Ta₂MoPd (space group Fm-3m) by MS2 → formation energy from the elements -0.1 eV/atom
Sr4Ir4CdInSi2 (space group I4mm) by r2SCAN+rVV10 (remark: doubtful: it includes the strain energy of another functional's geometry) → formation energy from the elements -0.6 eV/atom
ordered In₀.₁₂₅Ga₀.₅Al₀.₃₇₅As (space group R3m) by r²SCAN → formation energy from the elements -0.5 eV/atom
ordered Na₀.₅Li₀.₅S (space group P-6m2) by BEEF-vdW → formation energy from the elements -0.9 eV/atom